First-principles data

## thorium triselenide (ThSe3) (space group P21/m)
vdW-DF-cx results
volume: 28.4 Å³/atom

## 480 °C-grown GaSb + 10% GaAs alloy (anion share 0.7, Be dopant at 10^19.3 atoms/cm³)
Our DFT code (r²SCAN) results
log10 of the holes per cm³: 19.30
acceptor level: 0.0110 eV
supersaturation: -0.423 eV

## rock-salt ZnS (space group Fm-3m)
PBE results
density: 4.87 g/cm³
energy above competing phases: 320 meV/atom
cohesive energy: 2.59 eV/atom
states at Fermi level: 0.13 per eV per atom
expt.: ZnS (sphalerite, F-43m): cohesive energy = 3.17 eV per atom; ZnS (β, hexagonal 6mm, P63mc): density = 4.1 g/cm³ (single crystal)

## GaSb at +1.4% strain
VASP (mBJ) results
log10 of the direct electron Auger coefficient Cn: -28.56 cm⁶/s
height of the lowest X or L valley: 0.231 eV